Calculated properties

When Zr4N2O5 in I4cm is calculated with r2SCAN meta-GGA, the a is 10.21 Å, the unit cell dimension c is 10.09 Å, the calculated density is 5.973 g cm⁻³, the average nearest-neighbor distance is 2.159 Å, the shortest O–X distance (X in the first shell) is 2.142 Å and the longest O bond length in the first coordination shell is 2.295 Å.

When intermetallic Pt7Pd in Fm-3m is calculated with r2SCAN meta-GGA, the a is 7.875 Å, the calculated density is 20.02 g cm⁻³, the average nearest-neighbor distance is 2.784 Å, the shortest Pd–X distance (X in the first shell) is 2.784 Å and the longest Pd bond length in the first coordination shell is 2.784 Å.